Calculated properties

thallium pyrovanadate (space group P-3m1); r2SCAN meta-GGA; r2SCAN band gap without spin-orbit coupling 2.66 eV